{"formula": "C26H8I2F14N2O4", "sg": "P-1", "xc": "rVV10", "VRH shear modulus G [GPa]": 4.92, "Young's modulus E in the Hill approximation [GPa]": 13.20, "Poisson's ratio νH in the Hill approximation": 0.342}
{"formula": "Pb6ZnSTe6", "sg": "R3m", "xc": "PBEsol", "formation energy per atom [eV atom⁻¹]": -0.34}
{"formula": "Sr2Cu2SnGe3", "sg": "Amm2", "xc": "PET-OMAD-S (machine-learned potential)", "lowest zone-centre optic mode frequency (negative when imaginary) [cm^-1]": 43.24}
{"formula": "C2N4O4S3", "sg": "C2/c", "case": "at 1.5 GPa", "xc": "HSE06+D3(BJ)", "remark": "without LO-TO splitting", "highest phonon wavenumber at q = 0 (without LO–TO splitting) [cm^-1]": 1647}
{"formula": "Nb11V", "sg": "Cmmm", "xc": "HSE06", "theoretical Eg [eV]": 0.00}
{"formula": "PbFCl", "case": "free-standing 2D crystal", "xc": "r2SCAN", "hole eff. mass (directional harmonic avg.) [m_0]": 0.948, "average in-plane Young's modulus Y2D [N/m]": 53.53}
{"formula": "C6H2B2Cl2O4", "sg": "P-1", "case": "under an applied pressure of 6 GPa", "xc": "vdW-DF2", "theoretical smallest direct gap [eV]": 3.403}
{"formula": "CrZr2NbN4", "sg": "C2/m", "xc": "OFR2", "remark": "doubtful: it includes the strain energy of another functional's geometry", "formation energy per atom [eV atom⁻¹]": -1.43}